DFT results

r2SCAN run on rhombohedral barium titanium oxide (space group R3m, no. 160), Ru_i (remark: the spin is unsure; a lower state may be missing) finished: no. of unpaired e⁻ (charge +6) = 2, no. of unpaired e⁻ (charge +5) = 3, no. of unpaired e⁻ (charge +4) = 4, no. of unpaired e⁻ (charge +3) = 3, no. of unpaired e⁻ (charge +2) = 2, no. of unpaired e⁻ (charge +1) = 1